Computed values

PBEsol on HSE06 geometries predicts that C_O in monoclinic zirconium dioxide [P2_1/c, No. 14] (charge +1, spin 1/2, on the O site with 3 Zr at a mean 2.09 Å, about C1 symmetry, nucleus: Zr with 7 O at 2.04 to 2.31 Å, 3.22 Å from the atom with the most spin) (remark: this charge is never the stable one) has a quadrupole coupling eQVzz/h of ⁹¹Zr of -39.8 MHz and a net spin on the atom (in its Voronoi cell) of 0.013 electrons.